First-principles data

HSE06 on r²SCAN+rVV10 geometries predicts that Er-substituted Pbca Hf0.5Zr0.5O2 (antipolar orthorhombic), Er/(all cations) = 6.25%, compensating O vacancy site fraction = 1.56% (on a (001) polar-phase template at +2% epitaxial strain, in its own energetically favored orientation, one Hf15Zr15Er2O63 quasirandom configuration) (remark: not checked against measurements) has an energy relative to the polar Pca21 film of -12.1 meV per formula unit.
HSE06 on r²SCAN+rVV10 geometries gives the polar o-phase of Hf0.5Zr0.5O2 (Pca2₁) (on a (101) polar-phase template at -1% epitaxial strain, in its own energetically favored orientation, one Hf16Zr16O64 quasirandom configuration) (remark: not checked against measurements) an energy relative to the polar Pca21 film of 0.0 meV per formula unit.
r²SCAN+rVV10 predicts that Y/Nb co-substituted HfO2 (monoclinic, P21/c) with cation fractions of 6.25% and 6.25%, respectively (on a (001) polar-phase template at +2% epitaxial strain, in its own energetically favored orientation, one Hf28Y2Nb2O64 quasirandom configuration) (remark: not checked against measurements) has an energy relative to the polar Pca21 film of -67.3 meV per formula unit.
DFT (LDA) gives HfO2 in the tetragonal P42/nmc structure with Gd replacing 6.25% of the cations, charge-balanced by vacancies on 1.56% of the O sites (on a (001) polar-phase template at 0% epitaxial strain, in its own energetically favored orientation, one Hf30Gd2O63 quasirandom configuration) (remark: the same calculation in r2SCAN+rVV10 missed its lab check; the tetragonal cell is distorted, and is tetragonal only on average) an energy relative to the polar Pca21 film of 34.0 meV per formula unit.
DFT (LDA) gives ZrO2 in the tetragonal P42/nmc phase (0% biaxial strain relative to the polar phase's (011) plane, lowest-energy orientation for this phase) (remark: the same calculation in r2SCAN+rVV10 missed its lab check) an energy relative to the polar Pca21 film of 22.7 meV per formula unit.
DFT (PBEsol) gives HfO2 in the tetragonal P42/nmc structure with Nd replacing 6.25% of the cations, charge-balanced by vacancies on 1.56% of the O sites (on a (111) polar-phase template at +2% epitaxial strain, in its own energetically favored orientation, one Hf30Nd2O63 quasirandom configuration) (remark: the same calculation in r2SCAN+rVV10 missed its lab check; the tetragonal cell is distorted, and is tetragonal only on average) an energy relative to the polar Pca21 film of 7.0 meV per formula unit.
DFT (LDA) predicts that polar orthorhombic (Pca21) ZrO2 with Lu on 6.25% of the cation sites and compensating vacancies on 1.56% of the O sites (on a (001) polar-phase template at +2% epitaxial strain, in its own energetically favored orientation, one Zr30Lu2O63 quasirandom configuration) (remark: not checked against measurements) has an energy relative to the polar Pca21 film of -12.7 meV per formula unit.
DFT (PBEsol) gives Hf0.5Zr0.5O2 in the tetragonal P42/nmc structure with Al replacing 6.25% of the cations, charge-balanced by vacancies on 1.56% of the O sites (on a (001) polar-phase template at +1% epitaxial strain, in its own energetically favored orientation, one Hf15Zr15Al2O63 quasirandom configuration) (remark: the same calculation in r2SCAN+rVV10 missed its lab check; the tetragonal cell is distorted, and is tetragonal only on average) an energy relative to the polar Pca21 film of 5.2 meV per formula unit.
DFT (LDA) predicts that tin-doped Hf0.5Zr0.5O2, orthorhombic, space group Pbcn (No. 60), 6.25% cation-site doping (on a (001) polar-phase template at 0% epitaxial strain, in its own energetically favored orientation, one Hf15Zr15Sn2O64 quasirandom configuration) (remark: not checked against measurements) has an energy relative to the polar Pca21 film of 130.0 meV per formula unit.
HSE06 on r²SCAN+rVV10 geometries predicts that polar orthorhombic (Pca21) Hf0.5Zr0.5O2 with Ba on 3.12% of the cation sites and compensating vacancies on 1.56% of the O sites (on a (001) polar-phase template at +1% epitaxial strain, in its own energetically favored orientation, one Zr16Hf15BaO63 quasirandom configuration) (remark: not checked against measurements) has an energy relative to the polar Pca21 film of -4.1 meV per formula unit.
HSE06 on r²SCAN+rVV10 geometries predicts that Ba-doped monoclinic HfO2 (P21/c) with Ba on 6.25% of cation sites and charge-compensating vacancies on 3.12% of O sites (on a (111) polar-phase template at -2% epitaxial strain, in its own energetically favored orientation, one Hf30Ba2O62 quasirandom configuration) (remark: not checked against measurements; the monoclinic phase is strongly distorted) has an energy relative to the polar Pca21 film of -23.6 meV per formula unit.
DFT (LDA) gives antipolar orthorhombic (Pbca) HfO2 with Sn on 6.25% of the cation sites (clamped to the polar phase's (111) plane at -2% biaxial strain, in its own lowest orientation, one quasi-random Hf30Sn2O64 cell) (remark: not checked against measurements) an energy relative to the polar Pca21 film of -26.2 meV per formula unit.